(11-20) delafossite CuO2Rh surface, 4.6 Å film
functional: PET-OMAD-S (machine-learned potential)
surface energy: 1.45 J/m^2

(010) Al4GaSb5 surface (space group Imm2), 10.9 Å film
functional: DFT-PBEsol
surface energy: 0.63 J/m^2

(11-20) 4H-zinc monosulfide surface, 9.5 Å film
functional: DFT-PBE
remark: doubtful: it includes the strain energy of another functional's geometry
surface energy: 0.47 J/m^2

GaAlNP (space group P3m1), (11-20) surface, 8.6 Å film
functional: SevenNet-l3i5 (machine-learned potential)
surface energy: 0.24 J/m^2

(11-20) C2MoSi surface (space group P3m1), 6.2 Å film
functional: DFT-r2SCAN
surface energy: 1.99 J/m^2

(111) dipotassium monosulfide surface (space group Fm-3m), 4.2 Å film
functional: DFT-PBE
remark: doubtful: it includes the strain energy of another functional's geometry
surface energy: 0.17 J/m^2

Ge2SiC (space group P3m1), (11-20) surface, 3.6 Å film
functional: SevenNet-l3i5 (machine-learned potential)
surface energy: 0.77 J/m^2

TiSiO4 (space group Cmmm), (010) surface, 9.5 Å film
functional: DFT-PBE
surface energy: 1.07 J/m^2

(110) chalcopyrite silver gallium disulfide surface, 18.0 Å film
functional: PBE+D3(BJ)
remark: doubtful: it includes the strain energy of another functional's geometry
surface energy: 0.65 J/m^2

(100) CuLaOSb surface (space group P4/nmm), 8.2 Å film
functional: revPBE
surface energy: 0.59 J/m^2

(11-20) AuPt surface (space group P-6m2), 6.9 Å film
functional: DFT-PBEsol
surface energy: 1.70 J/m^2

(11-20) AuCu2In2Ni surface (space group P3m1), 8.8 Å film
functional: MACE-MPA-0 (machine-learned potential)
surface energy: 0.71 J/m^2

Hf2Ag (space group I4/mmm), (100) surface, 8.0 Å film
functional: PET-OMat-S (machine-learned potential)
surface energy: 1.81 J/m^2

(001) silver(I) perrhenate scheelite surface, 8.7 Å film
functional: DFT-PBE
surface energy: 0.16 J/m^2

(11-20) magnesium germanium nitride surface (space group P3m1), 11.2 Å film
functional: PBEsol+D3
surface energy: 1.49 J/m^2

(100) Hf3N4Zr surface (space group Imm2), 7.9 Å film
functional: r2SCAN+rVV10
remark: doubtful: it includes the strain energy of another functional's geometry
surface energy: 2.94 J/m^2

(100) Ga3PtY surface (space group I-4m2), 6.1 Å film
functional: DFT-r2SCAN
remark: doubtful: it includes the strain energy of another functional's geometry
surface energy: 1.22 J/m^2

rutile TiO2 (space group P42/mnm), (100) surface, 4.6 Å film
functional: rigid-ion Morse (force field)
surface energy: 1.81 J/m^2
measured: TiO2 (rutile, P42/mnm): mean surface energy 2.2 J/m² (anhydrous surface)

(11-20) 2H-AlAuO2 surface (space group P63/mmc), 5.9 Å film
functional: MACE-MPA-0 (machine-learned potential)
surface energy: 0.99 J/m^2

(0001) alpha-yttrium trialuminide surface, 9.1 Å film
functional: DFT-PBEsol
surface energy: 1.38 J/m^2

ZrSiO4 (space group I-4m2), (100) surface, 3.7 Å film
functional: SevenNet-0 (machine-learned potential)
surface energy: 0.50 J/m^2

Si3C (space group R3m), (11-20) surface, 9.9 Å film
functional: PET-OMAD-S (machine-learned potential)
surface energy: 0.90 J/m^2

(11-20) B4FeMg surface (space group P6/mmm), 4.5 Å film
functional: DFT-PBE
surface energy: 2.09 J/m^2

(11-20) C2HfZr surface (space group R-3m), 5.0 Å film
functional: DFT-PBE
surface energy: 3.49 J/m^2

Al3N2As (space group Imm2), (100) surface, 8.2 Å film
functional: r2SCAN+SOC
remark: doubtful: it includes the strain energy of another functional's geometry
surface energy: 0.99 J/m^2

(10-11) AlB2-type molybdenum diboride surface, 4.1 Å film
functional: DFT-PBEsol
surface energy: 1.75 J/m^2

In5P2AsSb2 (space group Cm), (010) surface, 4.4 Å film
functional: PET-OMat-S (machine-learned potential)
surface energy: 0.34 J/m^2

(11-20) C2TaTi surface (space group R-3m), 9.3 Å film
functional: DFT-PBEsol
surface energy: 3.89 J/m^2

(11-20) Al6LuTh surface (space group P-6m2), 12.6 Å film
functional: r2SCAN+D3(BJ)-ATM
surface energy: 1.56 J/m^2

(001) fcc cobalt metal surface, 14.1 Å film
functional: DFT-PBE
surface energy: 2.49 J/m^2
measured: Co (Fm-3m): mean surface energy 2.282 J/m² (high temperature, near melting point)

TiSi2O6 (space group C2/c), (001) surface, 5.0 Å film
functional: DFT-PBE
surface energy: 1.75 J/m^2

(010) hafnium zirconate surface (space group Pc), 10.1 Å film
functional: DFT-PBEsol
surface energy: 1.88 J/m^2